β-Si3N4(10-10) with 4.5 NH2 and 4.5 NH per nm², etch step (*N)3SiF + HF(g) + HF(g) → (*N)2SiF2 + *NH + HF(g) (HF breaking the Si-N back bond, with a second HF as the proton's relay), 1.32 nm² cell; RPBE//r2SCAN+rVV10 (remark: not checked against measurements); combined adsorption energy E_ads of both molecules in the pre-reaction complex (negative if favourable) -0.34 eV; energy of the separated products relative to the separated reactants -0.06 eV; reaction energy from separated reactants to separated products at the most favorable site found -0.30 eV
α-cristobalite SiO2(101) with 4.9 NH2 per nm², etch step (*O)SiF3 + HF(g) + H2O(g) → *OH + H2O(g) + SiF4(g) (HF breaking the last Si-O back bond, with H2O as the proton's relay; once the site has reacted with 2 HF), 1.63 nm² cell; rev-vdW-DF2//r2SCAN+rVV10 (remark: not checked against measurements; a proton is already shared or passed in the adsorbed state; the surface is metastable, as it has a lower form); combined adsorption energy E_ads of both molecules in the pre-reaction complex (negative if favourable) -1.27 eV
Ge(100)-(2×1), with one SH and one H on each dimer, and every SH on the same side of the row, etch step (*Ge)2(*GeH)Ge(SH) + HF(g) + HF(g) → (*Ge)2GeF(SH) + *GeH2 + HF(g) (HF breaking the Ge-Ge dimer bond, with a second HF as the proton's relay), at a site where one Ge atom starts bonded to S at 2.26, Ge at 2.45, Ge at 2.46, Ge at 2.50 Å, 1.28 nm² cell; r2SCAN+rVV10 (remark: not checked against measurements); combined adsorption energy of the two reactant molecules before reaction (negative = exothermic) -1.04 eV; net reaction energy including product desorption, relative to the separated reactants -0.38 eV; reaction energy from the separated reactants to the adsorbed products, before desorption -0.91 eV; desorption energy of the gaseous reaction product 0.53 eV
amorphous Si₂N₂O with surface concentrations [NH₂] = 1.7 nm⁻², [OH] = 3.4 nm⁻² and [NH] = 3.4 nm⁻², etch step (*NH)(*O)SiF2 + HF(g) + NH3(g) → (*NH)SiF3 + *OH + NH3(g) (HF breaking the Si-O back bond, with NH3 as the proton's relay; once the site has reacted with 1 HF), at the Si whose 1.62 Å bond ruptures, initially bound to F at 1.58 and 1.60 Å, O at 1.62 Å and N at 1.68 Å, lateral cell area 1.18 nm²; rev-vdW-DF2//r2SCAN+rVV10 (remark: not checked against measurements; a proton is already shared or passed in the adsorbed state; one patch of a glass that a learned potential made; one site of one small amorphous model; the surface is metastable, as it has a lower form); combined adsorption energy E_ads of both molecules in the pre-reaction complex (negative if favourable) -1.58 eV
Si(100)-(2×1), with one H on each dimer atom, etch step (*Si)2(*SiH)SiF + HF(g) + H2O(g) → (*Si)2SiF2 + *SiH2 + H2O(g) (HF breaking the Si-Si dimer bond, with H2O as the proton's relay; biaxially strained by +2%), 1.23 nm² cell; HSE06-D3(BJ)//r2SCAN+rVV10 (remark: not checked against measurements); combined adsorption energy E_ads of both molecules in the pre-reaction complex (negative if favourable) -0.85 eV
(100)-oriented Si₀.₅Ge₀.₅ with every surface dimer passivated as Si–OH and Ge–H, on alternate sides of the dimer row, etch step (*GeH)(*Si)2Si(OH) + HF(g) + HF(g) → (*GeH)(*Si)2SiF + HF(g) + H2O(g) (HF replacing OH, with a second HF as the proton's relay), Si site, nearest neighbors before the step: O 1.66 Å, Si 2.35 Å, Si 2.36 Å, Ge 2.47 Å, bond broken: 1.66 Å, cell area: 1.22 nm²; r2SCAN+rVV10 (remark: not checked against measurements; one random arrangement of the alloy); combined adsorption energy E_ads of both molecules in the pre-reaction complex (negative if favourable) -1.46 eV; energy of the separated products relative to the separated reactants -0.40 eV; reaction energy from separated reactants to adsorbed products -1.26 eV; E_des (both gaseous products together) 0.86 eV